Computed values

At the DFT (PBE) level, Bi4AsO4Br (C2/m) (biaxially strained by -2% in the (001) plane) shows a longest distance from Bi to its first shell of neighbours of 2.413 Å and a strain normal to the (001) plane of 1.373 %. According to DFT (r2SCAN), PbBiFeTiO6 (Imm2) (biaxially strained by +2% in the (001) plane) has a longest distance from Bi to its first shell of neighbours of 2.281 Å and a strain normal to the (001) plane of -3.794 %. At the DFT (PBEsol) level, CuNi3Sn2Bi (Cm) (+2% uniaxial strain along [001]) shows a longest distance from Bi to its first shell of neighbours of 2.836 Å and a mean transverse strain of -0.869 %. According to DFT (r2SCAN), Ge4ScBi3Te10 (Pm) (-0.75% biaxial strain in the (001) plane) has a longest distance from Bi to its first shell of neighbours of 3.683 Å and a strain normal to the (001) plane of 0.418 %. At the PBE+D3(BJ) level, BiPF10 (P-1) (+1% biaxial strain in the (010) plane) shows a longest distance from Bi to its first shell of neighbours of 2.227 Å and a strain normal to the (010) plane of -0.682 %. At the DFT (PBE) level, Ba2BiTaO6 (Pmm2) (+3% uniaxial strain along [001]) shows a longest distance from Bi to its first shell of neighbours of 2.454 Å and a mean transverse strain of -1.016 %. At the DFT (PBE) level, Ge2BiSb3Te8 (Cm) (under 4.5 GPa pressure) shows a longest distance from Bi to its first shell of neighbours of 3.206 Å and a change in volume of -8.789 %. At the DFT (PBE) level, BiSbS3 (C2) (biaxially strained by +3.6% in the (100) plane) shows a longest distance from Bi to its first shell of neighbours of 2.645 Å and a strain normal to the (100) plane of -2.078 %. At the DFT (PBE) level, BaSrBi (Imm2) (biaxially strained by -3.6% in the (100) plane) shows a longest distance from Bi to its first shell of neighbours of 3.778 Å and a strain normal to the (100) plane of 2.034 %. According to DFT (PBEsol), SrCaCd4Bi4 (P2/m) (-1.5% biaxial strain in the (001) plane) has a longest distance from Bi to its first shell of neighbours of 3.336 Å and a strain normal to the (001) plane of 1.242 %. According to DFT (PBE), emplectite (CuBiS2) (-1.5% uniaxial strain parallel to [100]) has a longest distance from Bi to its first shell of neighbours of 2.694 Å and a mean transverse strain of 0.399 %. At the PBE+D3(BJ) level, demicheleite-(Br) (bismuth sulfobromide) (biaxially strained by -3% in the (100) plane) shows a longest distance from Bi to its first shell of neighbours of 3.016 Å and a strain normal to the (100) plane of 2.536 %.